First-principles data

ordered Ti2ZnAl0.5Ga2.5 in Cm by r2SCAN+D3(BJ)-ATM (remark: doubtful: it includes the strain energy of another functional's geometry) -> energy of mixing from Ti2ZnAl3 and Ti2ZnGa3 in the Cmmm structure -2.457 meV/atom